Computed values

formula & space group & case & theory & remark & average in-plane normal stress (+ tensile, − compressive) [GPa] \\
\hline
orthorhombic Ba2 Bi3 P1 Zn4 & C222 & biaxial ε$_{∥}$ = +1.5%, (001) plane & SOGGA & - & 1.481 \\
monoclinic Ge1 O4 Si1 & Cc & +1.6% (001) biaxial strain, out-of-plane dimension fixed & rigid-ion Morse (force field) & doubtful & 4.317 \\
In2BiSbSe4 & P2/m & +1.6% biaxial strain in the (001) plane, other dimensions held & DFT (r2SCAN) & - & 1.539 \\
monoclinic S5 Se1 Sr6 & C2/m & +2.25% (001) biaxial strain, out-of-plane dimension fixed & DFT (PBEsol) & - & 2.461 \\
tetragonal C3 Ge2 Si5 & I$\bar{4}$m2 & +1.6% (001) biaxial strain, out-of-plane dimension fixed & HISS & - & 5.788 \\
GeTiO4 & Cc & -2% biaxial strain in the (100) plane & rigid-ion Morse (force field) & doubtful & -0.543 \\
monoclinic Al1 O4 W1 & C2/m & +2% (001) biaxial strain, out-of-plane dimension fixed & DFT (r2SCAN) & - & 11.42 \\
rhombohedral C3 Si4 Sn3 & R3m & biaxial ε$_{∥}$ = +1%, (0001) plane & DFT (PBEsol) & - & 1.360 \\
orthorhombic HgO & - & +2% (001) biaxial strain, out-of-plane dimension fixed & rVV10 & - & 2.202 \\
cubic Ba1 F6 Si1 & Fm$\bar{3}$m & biaxial ε$_{∥}$ = +4.5%, (001) plane & DFT (r2SCAN) & - & 3.909 \\
rhombohedral NaH$_{3}$N$_{3}$C$_{3}$O$_{3}$Cl & R3m & biaxial ε$_{∥}$ = -2.25%, (0001) plane & DFT-LDA & - & -1.574 \\
triclinic Ca1 Ge2 O5 & P$\bar{1}$ & biaxial ε$_{∥}$ = -2%, (100) plane & DFT (PBEsol) & - & -5.896 \\
monoclinic Ca1 Ga1 H5 & P2$_{1}$ & biaxial ε$_{∥}$ = +2%, (001) plane & SevenNet-l3i5 (machine-learned potential) & - & 1.034 \\
zinc-blende HgSe & F$\bar{4}$3m & biaxial ε$_{∥}$ = +1%, (110) plane & hybrid DFT (HSE06) & - & 0.764 \\
triclinic Ba1 Cu2 Ge1 S3 Se1 & P1 & +2% (100) biaxial strain, out-of-plane dimension fixed & DFT (PBEsol) & - & 2.110 \\
Ag3As11 & Cm & -2% biaxial strain in the (001) plane & DFT (r2SCAN) & doubtful: a label or description may not fit the structure that was computed & -1.444 \\
antimonselite (Sb$_{2}$Se$_{3}$) & - & biaxial ε$_{∥}$ = -1%, (010) plane & rVV10 & - & -0.485 \\
monoclinic S5 Se1 W2 Zr1 & Cm & biaxial ε$_{∥}$ = +2.25%, (001) plane & r2SCAN+rVV10 & - & 2.435 \\
cubic Ba2 Ir1 Ni1 O6 & Fm$\bar{3}$m & biaxial ε$_{∥}$ = +1%, (001) plane & hybrid DFT (HSE06) & doubtful: two programs disagree under PBEsol & 2.074 \\
ilmenite-type ZnGeO$_{3}$ & R$\bar{3}$ & biaxial ε$_{∥}$ = +3%, (11$\bar{2}$0) plane & DFT (PBEsol) & doubtful: two programs disagree under PBEsol & 3.584 \\